compound	space group	theory	result
NpSb	P4/mmm	r2SCAN+rVV10	states at Fermi level with spin-orbit coupling 0.58 per eV per atom
IrFeTiGe	F-43m, No. 216	r²SCAN	nearest neighbours (Fe–Ge) 2.61 Å; nearest neighbours (Ti–Fe) 2.61 Å; nearest neighbours (Ti–Ir) 2.61 Å
Zn4RuTi5	P4/mmm, No. 123	r²SCAN	electrons per atom (filled shells, Ti 3d) 3.1; band centre from the Fermi level (filled shells, Ti 3d) -1.66 eV; electrons per atom (filled shells, Ru 4d) 7.4; band centre from the Fermi level (filled shells, Ru 4d) -3.07 eV; electrons per atom (filled shells, Zn 3d) 9.9; band centre from the Fermi level (filled shells, Zn 3d) -7.35 eV
WV3Zr2	R-3m, No. 166	r²SCAN	plasma frequency 3.61 eV; rms Fermi velocity 2.51 ×10⁵ m/s; resistivity times mean free path 10.1 ×10⁻¹⁶ Ω m²; lowest plasma frequency 3.54 eV; highest plasma frequency 3.76 eV; resistivity times mean free path along best axis 8.95 ×10⁻¹⁶ Ω m²
Ga3Pd2Mg3	Cmcm, No. 63	r²SCAN	mean Bader basin volume (Mg) 6.7 Å³; mean Bader basin volume (Pd) 26.9 Å³; mean Bader basin volume (Ga) 22.7 Å³
La2AgCuO2Te2	P-4m2	r²SCAN	electrons per atom (filled shells, Te 5p) 4.8; band centre from the valence band top (filled shells, Te 5p) -2.88 eV
In3Hf5B	P63/mcm, No. 193	r²SCAN	interband ε2 (3 eV) 11; interband ε2 (5 eV) 9.5
FeLaGe2O7	P21/c, No. 14	r2SCAN+U	bulk modulus 135 GPa
Ta3Ru5	Pbam	r²SCAN	resistivity times mean free path along worst axis 34.2 ×10⁻¹⁶ Ω m²
CoTe2O5	Pnma	r2SCAN+U	mean Bader basin volume (Co) 9.3 Å³; mean Bader basin volume (Te) 18.5 Å³; mean Bader basin volume (O) 14.3 Å³
SnCd2Th	P4/mmm, No. 123	r²SCAN	volume 26 Å³ per atom
AlZnBaGe2	I-4m2, No. 119	r²SCAN	interband ε2 (0.5 eV) 40; interband ε2 (0.75 eV) 16; interband ε2 (1 eV) 9.7; interband ε2 (1.25 eV) 11; interband ε2 (1.5 eV) 10; interband ε2 (2 eV) 11